DFT results

Within DD-PBE0 on HSE06 geometries, Sc on Al's site next to Y on Al's site in wurtzite AlN (P63mc) (charge -1, spin 1/2, about C1 symmetry, nucleus: N with 4 Al at 1.87 to 1.93 Å, 3.62 Å from the atom with the most spin) is found to have an isotropic ¹⁴N hyperfine coupling a of 15.0 MHz, an axial ¹⁴N hyperfine coupling b (A∥ = a + 2b) of 0.87 MHz and a net spin on the atom (in its Voronoi cell) of 0.036 electrons.
Within r2SCAN on HSE06 geometries, Al on B's site next to a vacancy of N in h-BN (P63/mmc) (at the measured lattice, charge 0, spin 1/2, about C2 symmetry, nucleus: N with 3 B at 1.45 Å, 3.13 Å from the atom with the most spin, mean of 2 alike) (remark: in a test radical the isotropic part was over 25% off the all-electron value) is found to have an isotropic ¹⁴N hyperfine coupling a of 2.27 MHz and an axial ¹⁴N hyperfine coupling b (A∥ = a + 2b) of 0.59 MHz.
Within PBEsol on HSE06 geometries, Hg_Si in beta-silicon nitride (charge -3, spin 1/2, about Cs symmetry, nucleus: N with 3 Si at 1.74 to 1.76 Å, 3.15 Å from the atom with the most spin) (remark: this charge is never the stable one) is found to have an isotropic ¹⁴N hyperfine coupling a of 4.74 MHz, an axial ¹⁴N hyperfine coupling b (A∥ = a + 2b) of 1.93 MHz, a quadrupole coupling eQVzz/h of ¹⁴N of -2.30 MHz and a net spin on the atom (in its Voronoi cell) of 0.049 electrons.
Interstitial Mo in wurtzite GaN (P63mc) (charge +3, spin 3/2, about Cs symmetry, nucleus: N with 3 Ga at 1.95 to 1.98 Å and 1 Mo at 2.04 Å, 2.04 Å from the atom with the most spin) was studied in DFT-HSE06, where its isotropic ¹⁴N hyperfine coupling a equals 0.71 MHz, its axial ¹⁴N hyperfine coupling b (A∥ = a + 2b) equals -1.62 MHz, its quadrupole coupling eQVzz/h of ¹⁴N equals -1.19 MHz, its field-gradient asymmetry η equals 0.12, its net spin on the atom (in its Voronoi cell) equals 0.186 electrons and its net s spin on the atom (in its PAW sphere) equals 0.003 electrons.